Calculated properties

DFT (PBEsol) gives the band of the O-H stretch of weakly hydrogen-bonded OH bonded to three La (the higher in wavenumber of 2 such; one mode per cell) on hydroxylated (0001) surface of hexagonal La2O3 with 10.0 OH groups per square nanometer (lateral cell size 1.2 nm²) (remark: such values missed their lab check in r2SCAN+rVV10; one of several forms of this termination) a harmonic normal-mode frequency of 3462 cm⁻¹. rev-vdW-DF2 gives the band of the umbrella of CH3 bonded to Si (2 modes per cell) at the reacting site after the step O-H* + SiMe3(OEt) → O-SiMe2(OEt)* + CH4 on SiO2 (amorphous, surface OH: 4.1 nm⁻²) (lateral cell size 1.5 nm²) (remark: such values missed their lab check in r2SCAN+rVV10; one small patch, and a learned potential made the glass; the product may have lower forms) an intensity-weighted mean harmonic frequency of 1252 cm⁻¹. DFT (PBEsol) predicts that the solute Si on the (111) surface of rhodium metal [Fm-3m] (fcc-site adsorption of atomic Si on the terrace, line density 1 per 8.0 Å of step, non-reconstructed (332) vicinal face with close-packed B steps (triangular risers), 12.3 Å terrace width) (remark: not checked against measurements; on a coarse k-mesh) has an energy relative to the most stable adatom site on the terrace of 0.11 eV. r2SCAN meta-GGA predicts that a V_O–H pair near the SiO2/GaN heterointerface on the polar faces (1.2 Å into amorphous SiO2 from interface 1 (Ga face, (0001), of GaN)) (remark: one site in one model; not checked against measurements) has a binding energy of H relative to a free H atom (positive if bound), charge state 0 before and after binding of 2.53 eV. DD-PBE0 on HSE06 geometries gives Sn on Hf's site next to Y on Hf's site in monoclinic HfO2 [P21/c] (charge +1, spin 1, about C1 symmetry, nucleus: Y with 7 O at 2.20 to 2.38 Å, part of the defect, 2.25 Å from the atom with the most spin) (remark: the isotropic part lacks core polarization) a ⁸⁹Y isotropic hyperfine coupling constant of -3.05 MHz and an anisotropic ⁸⁹Y hyperfine parameter b (A∥ = a + 2b) of -1.36 MHz. r2SCAN meta-GGA gives Zn2SnO4 (P4122) with Sb on 6.25% of the Sn sites (7.7×10²⁰ cm⁻³) (periodic array of neutral dopants, at the undoped r2SCAN lattice, no spin-orbit coupling) (remark: not checked against measurements) an E_F − E_C of 0.957 eV. r2SCAN+rVV10 predicts that an adsorbed manganese cluster of 4 atoms on clean InP(110) (putative global minimum, unreacted with the surface) (remark: this method missed its lab check; an atom lies within the surface; rests on an intact structure that is metastable against reacting with the surface; its magnetic state differs between methods) has an average binding energy per atom of the supported cluster, free-atom reference (positive = bound) of 2.95 eV. r2SCAN meta-GGA gives a Ga atom (bonded to 5 O; 2.74 Å from the defect) at interstitial H (charge +1; as a hydroxyl; nearest metals In at 2.5 Å, In at 2.7 Å, Ga at 2.7 Å, In at 2.7 Å and In at 2.9 Å) in amorphous In-Ga oxide (In:Ga = 2:1) (remark: not checked against measurements; a learned potential made the glass; without the cell's charged background, about 0.2 eV higher per unit of positive charge; with the core hole its sign may differ) an initial-state Ga 1s core-level shift (CLS) from the mean Ga binding energy in the defect-free film of -0.07 eV and an initial-state gallium 1s core-electron binding energy minus that of the same atom without the defect of 0.13 eV.